Computed values

We ran r2SCAN+rVV10 on the reaction O-H* + Ru(acac)2(CO)2 → O-Ru(acac)(CO)2* + Hacac (Ru(acac)2(CO)2 = bis(acetylacetonato)dicarbonylruthenium) on TiN(111) + 1 ML O (next-layer N sites) + 1/3 ML H (on O) (in-plane cell area 1.62 nm²) (remark: this method missed its lab check on barriers; from a constrained structure, not a true saddle; its electronic state is in doubt) and found that its activation barrier from the adsorbed state is 0.72 eV and its ETS relative to the separated reactants is -0.35 eV.